Na5Te3 in Fmmm / r²SCAN+rVV10 / E_f: -0.96 eV/atom